Bi₂GeI₂ (space group R-3m)
functional: HSE06+D3
calculated least direct gap: 0.36 eV
calculated band gap with spin-orbit coupling: 0.00 eV
density: 7.20 g/cm³
energy above competing phases: 122 meV/atom

Co₄Sc₃Cr₂V₃O₁₆ (space group P2)
functional: DFT-HSE06
calculated least direct gap: 2.90 eV

Ag₃VTe₄ (space group P-43m)
functional: DFT-HSE06
calculated least direct gap: 1.34 eV
calculated band gap with spin-orbit coupling: 1.09 eV

LiGeO₂F (space group Pnma)
functional: r²SCAN+rVV10
calculated least direct gap: 3.42 eV